Calculated properties

Substitutional In on the Si site at the Si-core vacancy-type Frank partial in hexagonal SiC (#186) (4H polytype, Burgers vector 1/4[0001], line along ⟨11-20⟩, fault plane (0001), lowest core structure found, one defect per 12.3 Å of line) was studied in r²SCAN (remark: not checked against measurements), where its transition level above the bulk valence band (+1/0, at the core) equals 0.92 eV, its transition level above the bulk valence band (0/-1, at the core) equals 1.51 eV and its transition level above the bulk valence band (0/-1, in the bulk) equals 0.22 eV.